Calculated properties

DFT-r2SCAN run on tetragonal BaSrTi2O6 [P4/mmm] (remark: doubtful: it includes the strain energy of another functional's geometry) finished: energy of formation = -3.43 eV per atom
SCAN run on HfZr2S6 [P-3m1] (remark: doubtful: it includes the strain energy of another functional's geometry) finished: energy of formation = -1.49 eV per atom